orthorhombic IrMoO5 (Amm2), Al substituting for Ir (Al_Ir), on 1 of 4 sublattice sites by HSE → substitution energy E_sub -5.75 eV
monoclinic Y2Pt6Al (001) (C2/m), 18.0 Å thick film by optB88-vdW (remark: doubtful: it includes the strain energy of another functional's geometry) → surface energy 1.08 J m⁻²